Simulation summary

Formula	Symmetry	Functional	Calculated bandgap energy [eV]
Sn2Ge3Se6	C2	WC	0.0